{"compound": "monoclinic HfO2", "system": "Mo on the Hf site, charge -1, spin 3/2, about C1 symmetry, nucleus: O with 3 Hf at 2.08 to 2.13 Å, 2.69 Å from the atom with the most spin", "method": "PBEsol on HSE06 geometries", "¹⁷O A_iso [MHz]": -11.7, "¹⁷O dipolar hyperfine coupling T (A∥ = a_iso + 2T) [MHz]": -1.85, "¹⁷O quadrupole coupling constant [MHz]": 1.42, "Voronoi atomic spin population ρ [electrons]": 0.057}
{"compound": "alpha-Al2O3", "system": "defect pair of Mg on the Al site and an interstitial H atom, charge -1, spin 1/2, about C3 symmetry, nucleus: Al with 6 O at 1.86 to 1.98 Å, 3.66 Å from the atom with the most spin, mean of 3 alike", "method": "DFT-HSE06", "remark": "this charge is never the stable one; the isotropic part lacks core polarization", "principal ²⁷Al hyperfine coupling of smallest magnitude [MHz]": 4.41, "aluminum-27 A-tensor principal value ranked second by magnitude [MHz]": 4.63, "²⁷Al principal hyperfine constant Aii (largest in magnitude) [MHz]": 6.59}
{"compound": "the gas-phase reaction BH2(OSiMe3) → BH + SiMe3(OH)", "method": "ωB97M-V//PBE0-D3(BJ)", "remark": "not checked against measurements; the saddle lies below the separated products", "enthalpy of activation at 298 K (one step) [kJ/mol]": 452.5, "one-step Gibbs energy of the transition state relative to the reactants at 298 K and 1 bar [kJ/mol]": 449, "one-step Gibbs energy of the transition state relative to the reactants at 500 K and 1 bar [kJ/mol]": 446, "one-step Gibbs energy of the transition state relative to the reactants at 700 K and 1 bar [kJ/mol]": 443}
{"compound": "amorphous In-Ga-Zn-O (In:Ga:Zn = 10:1:1)", "system": "In atom (bonded to 5 O; to 6 O without the defect; 2.55 Å from the defect) at interstitial H (charge -1; as a hydroxyl; nearest metals In at 2.6 Å, In at 2.6 Å, In at 2.8 Å, In at 2.9 Å and In at 3.0 Å)", "method": "DFT-r2SCAN", "remark": "such values missed their lab check, which had only other elements; a learned potential made the glass; it may ionize in a larger cell; metals trap two of the electrons, and in HSE06 such forms are almost never as stable as charge +1; includes a lasting rearrangement of the glass", "C_Q(¹¹⁵In) [MHz]": -140, "EFG tensor asymmetry": 0.53}
{"compound": "the reaction CH3OH* + Br* → CH3O* + HBr* on Mo(110)", "method": "harmonic transition-state theory on rev-vdW-DF2", "remark": "this method missed its lab check on barriers", "base-10 logarithm of the per-site forward rate constant in s⁻¹ at 200 °C and unit coverages": 0.1, "base-10 logarithm of the per-site forward rate constant in s⁻¹ at 300 °C and unit coverages": 2.3, "base-10 logarithm of the per-site forward rate constant in s⁻¹ at 400 °C and unit coverages": 3.8, "log₁₀(k_−1/s⁻¹), reverse step, per site with θ = 1 for each reacting adsorbate, T = 300 °C": 10.0}
{"compound": "B-doped monoclinic Hf0.5Zr0.5O2 (P21/c) with B on 12.5% of cation sites and charge-compensating vacancies on 3.12% of O sites", "system": "no applied stress, one SQS realization with cell contents Hf14Zr14B4O62", "method": "DFT-r2SCAN", "remark": "not checked against measurements", "pseudocubic short-axis length [Å]": 5.145, "pseudocubic lattice parameter bpc, with apc ≤ bpc ≤ cpc [Å]": 5.159, "largest pseudocubic lattice parameter [Å]": 5.299}
{"compound": "SiOCH, modeled as methylated amorphous SiO2 with 2.8 Si-CH3 and 1.4 OH per nm²", "system": "reaction RuCpEt(CO)2 → Ru(C5H5)Et(CO)* + CO (RuCpEt(CO)2 = dicarbonyl(cyclopentadienyl)(ethyl)ruthenium) at a full inhibitor layer of bis(dimethylamino)dimethylsilane (bound by SiMe2(NMe2)2 + H* → SiC4H12N* + C2H7N; 0.7 per nm²), 1.45 nm² supercell, gas pressure 10 Pa", "method": "transition-state theory on HSE06-D3(BJ)//r²SCAN+rVV10", "remark": "not checked against measurements; from a constrained structure, not a true saddle; one patch of a glass that a learned potential made; the slab may have a lower form; with estimated vibrations", "log10 of net reaction events per site per second at 150 °C, disregarding competing reactions": -28.6, "log10 of net reaction events per site per second at 250 °C, disregarding competing reactions": -23.4, "log10 of net reaction events per site per second at 350 °C, disregarding competing reactions": -19.9}
{"compound": "clean (100) surface of TiN", "system": "surface Ti atom (bonded to 5 N, and to O of the adsorbate; 0.1 Å below the adsorbate-free surface's top heavy atom; one of 3 alike) beside intact adsorbed tricarbonyl(1,3-cyclohexadiene)ruthenium, coverage 0.86 × 10¹⁴ cm⁻²", "method": "RPBE ΔSCF on r²SCAN+rVV10 geometries", "remark": "its lab check passed, but had no case like this", "Ti 2p3/2 core-level shift with respect to the substrate line [eV]": 0.14}
{"compound": "a-InGaZnO4 (low density, 5.53 g/cc)", "system": "Ga atom (bonded to 4 O; 3.96 Å from the defect) at interstitial H (charge +1; as a hydroxyl; nearest metals In at 2.7 Å, In at 2.7 Å, Ga at 2.9 Å, In at 3.6 Å and Ga at 4.0 Å)", "method": "HSE06 on r²SCAN geometries", "remark": "such values missed their lab check; a learned potential made the glass; the sign means little, as η is near 1", "⁷¹Ga quadrupole coupling C_Q (eQV_zz/h) [MHz]": 18.8}
{"compound": "tetragonal P42/nmc ZrO2 with Y substituting 6.25% of the cation sites and charge-compensating vacancies on 1.56% of the O sites", "system": "film constrained in plane to the (111) net of the polar phase, biaxially strained by +1%, own lowest-energy orientation, alloy modeled by one Zr30Y2O63 SQS", "method": "DFT (LDA)", "remark": "the same calculation in r2SCAN+rVV10 missed its lab check", "energy above the polar Pca2_1 film [meV per formula unit]": -16.3}
{"compound": "B on S's site in free-standing monolayer 2H-WS2", "method": "r²SCAN+rVV10", "remark": "a lower bound, as the guest's own compounds aren't counted; not checked against measurements", "defect formation energy in the neutral charge state, W-rich limit, α-B reference [eV]": 2.94, "defect formation energy in the neutral charge state, S-rich limit, α-B reference [eV]": 4.22}
{"compound": "clean (110) surface of RuAl", "system": "C atom (in C6H15O3Si; bonded to 3 H and C; one of 3 alike) of reacted Si(OEt)4 (split into C6H15O3Si (on Al and Ru) and C2H5O (on Al and Ru)), coverage 1.00 × 10¹⁴ cm⁻²", "method": "PBEsol ΔSCF on r²SCAN+rVV10 geometries", "remark": "not checked against measurements; other products may be lower", "core-level C 1s binding-energy shift (relative to C bonded to 3 H and C in gaseous Si(OEt)4, after adding the adsorbate-free surface's work function) [eV]": -0.78}